Within r2SCAN, a-Ti18.6Ga10.5Si6O64.9 (remark: a learned potential made the glass) is found to have a static k value of 16.470.
a-InAsSe (atomic ratio In:As:Se = 7:36:57) was studied in r2SCAN (remark: a learned potential made the glass), where its static k value equals 12.655.
a-Ta17.1Si10.4Hf3O69.5 was studied in r2SCAN (remark: a learned potential made the glass), where its static k value equals 11.619.
Within r2SCAN, a-La–Hf–Zr–Si–O–N (22 at.% La, 8.5 at.% Hf, 6.2 at.% Zr, 1.9 at.% Si, 51.5 at.% O and 9.8 at.% N) (remark: a learned potential made the glass) is found to have a static k value of 23.545.
Within r2SCAN, amorphous Ge34As32Te34 (remark: a learned potential made the glass) is found to have a static k value of 20.179.
amorphous B39H33C28 at 1.824 g/cm³ was studied in r2SCAN (remark: a learned potential made the glass), where its static k value equals 9.245.
a-Al16.6Si12.6Ba10.3O60.5 was studied in r2SCAN (remark: a learned potential made the glass), where its static k value equals 8.183.
Within r2SCAN, amorphous Si86Zr14 oxynitride with 55% N (remark: a learned potential made the glass) is found to have a static k value of 8.413.